HSE06 on r2SCAN geometries run on amorphous In-Ga-Zn oxide (In:Ga:Zn = 2:1:3), O atom (bonded to 3 In; to 3 In and 1 Zn without the defect; 3.31 Å from the defect) at an O vacancy (charge +2; the missing O was bonded to 3 In and 1 Zn; nearest metals Zn at 2.1 Å, In at 2.2 Å, In at 2.4 Å, In at 2.6 Å and In at 3.5 Å) (remark: such values missed their lab check; a learned potential made the glass; includes a lasting rearrangement of the glass) finished: electric quadrupole coupling constant C_Q of the O-17 nucleus = 4.68 MHz
transition-state theory with Eckart tunneling on r2SCAN-D4//ωB97X-D3(BJ) run on the gas-phase oxidative addition Rh(acac)(cod) + CH3CH2I → Rh(C2H5)(acac)(cod)I, acac: acetylacetonate, cod: 1,5-cyclooctadiene (remark: the same calculation in ωB97M-V missed its lab check on rates; may be far slower at low pressure; backside and radical paths weren't searched) finished: log10 k at 100 °C (high-pressure limit, k in cm³ molecule⁻¹ s⁻¹) = -31.1, log10 k at 200 °C (high-pressure limit, k in cm³ molecule⁻¹ s⁻¹) = -27.8, log10 k at 300 °C (high-pressure limit, k in cm³ molecule⁻¹ s⁻¹) = -25.7, log10 k at 400 °C (high-pressure limit, k in cm³ molecule⁻¹ s⁻¹) = -24.1
HSE06 on r2SCAN geometries run on amorphous Ga2O3 (a-Ga2O3), O atom (bonded to 3 Ga; 3.12 Å from the defect) at an O vacancy holding one H (charge +1; as H on metal; the missing O was bonded to 3 Ga; nearest metals Ga at 1.7 Å, Ga at 1.9 Å, Ga at 2.8 Å, Ga at 2.9 Å and Ga at 3.2 Å) (remark: such values missed their lab check; a learned potential made the glass) finished: electric quadrupole coupling constant C_Q of the O-17 nucleus = 5.46 MHz
LDA run on polar orthorhombic (Pca21) Hf0.25Zr0.75O2 with Ca on 3.12% of the cation sites and compensating vacancies on 1.56% of the O sites, stress-free, one quasi-random Zr24Hf7CaO63 cell, lowest unconstrained path found for polarization reversal in 32 formula units (remark: not checked against measurements) finished: activation barrier for ferroelectric switching = 25.0 meV per formula unit
r2SCAN+rVV10//rev-vdW-DF2 run on TiCpCl2 adsorbed on Si/Ti-terminated Ti5Si3(0001) (remark: the same calculation in rev-vdW-DF2 missed its lab check; run without spin, with rev-vdW-DF2's change with spin added; the program warned about an electronic state; an adsorbate's ring lies on the surface, and has nearly left its metal) finished: formation energy taking Ti(s), CH4(g), HCl(g) and H2(g) as the reference states = -0.78 eV
harmonic transition-state theory on r2SCAN+rVV10//rev-vdW-DF2 run on ligand detachment step Mo(CH3C(O)CHC(CH2)O)(CH3COCHCOCH3)* → Mo(CH3COCHCOCH3)* + CH3C(O)CHC(CH2)O* on Mo(111), acac: acetylacetonate (remark: the same calculation in rev-vdW-DF2 missed its lab check on barriers; close to its periodic image, so may depend on the cell's size; the barrier may be far too high, as the path may not begin at the reactant's lowest pose) finished: log10 k_fwd (s⁻¹) at 200 °C = 5.7, log10 k_fwd (s⁻¹) at 300 °C = 7.0, log10 k_fwd (s⁻¹) at 400 °C = 7.9, log10 of the reverse reaction rate per site in s⁻¹ at unit coverages and 300 °C = 4.3
PBEsol on HSE06 geometries run on α-Al2O3, Mo_Al defect, charge +2, spin 1/2, about C1 symmetry, nucleus: Al with 6 O at 1.80 to 2.06 Å, 2.89 Å from the atom with the most spin (remark: the isotropic part lacks core polarization) finished: ²⁷Al Fermi contact coupling A_iso = 26.1 MHz, axial part b of the aluminum-27 hyperfine interaction (A∥ = A_iso + 2b) = 1.41 MHz
r2SCAN run on ZnSe (zinc selenide) in F-43m, Cu interstitial at the perfect screw dislocation, Burgers vector 1/2⟨110⟩, line along ⟨110⟩, lowest core structure found, one defect per 16.0 Å of line (remark: this method missed its lab check in Si; the core shifts or is rebuilt, so it depends on the defects' spacing) finished: E_b to the dislocation (q = +1, E_b > 0 attractive) = 1.00 eV
HSE06 run on Nb on Hf's site near the interface of amorphous HfO2 on amorphous SiO2, 0.2 Å into the amorphous HfO2 from interface 2, at a site bonded to 7 O (remark: one site in one model; includes a wider rearrangement of the stack; not converged with the cell's size; this method missed its lab check; includes rebonding) finished: mass-weighted structural difference between the equilibrium geometries in charge states -1 and -3 = 24.6 amu^½ Å
LAK on r2SCAN geometries run on a-Ga-Zn-O (cation ratio Ga:Zn = 2:1), O atom (bonded to 2 Ga and 1 Zn; 3.20 Å from the defect) at interstitial H (charge +1; as a hydroxyl; nearest metals Zn at 2.4 Å, Ga at 2.5 Å, Ga at 2.8 Å, Ga at 2.8 Å and Ga at 2.9 Å) (remark: such values missed their lab check; a learned potential made the glass; includes a lasting rearrangement of the glass) finished: electric quadrupole coupling constant C_Q of the O-17 nucleus = 5.04 MHz
r2SCAN run on In-Ga-Zn oxide (amorphous, 3:1:2 metal atomic ratio), O atom (bonded to 1 In, 2 Ga and 1 Zn; 3.99 Å from the defect) at interstitial H (charge +1; as a hydroxyl; nearest metals In at 2.4 Å, In at 2.4 Å, Ga at 2.4 Å, Zn at 2.6 Å and Zn at 3.2 Å) (remark: such values missed their lab check; a learned potential made the glass) finished: electric quadrupole coupling constant C_Q of the O-17 nucleus = -2.80 MHz, quadrupole asymmetry parameter η = 0.56
r2SCAN run on 4H-SiC, (Si_C–Si_C) defect complex, in its lowest form at each charge (remark: not checked against measurements) finished: algebraically smallest eigenvalue of P_ij, the elastic dipole tensor, in the 0 charge state (positive if the crystal expands) = 40.2 eV, intermediate principal elastic dipole component, charge 0 (sign convention: positive = expansive) = 45.6 eV, maximum eigenvalue of the elastic dipole tensor P_ij for q = 0 (positive = expansive) = 46.7 eV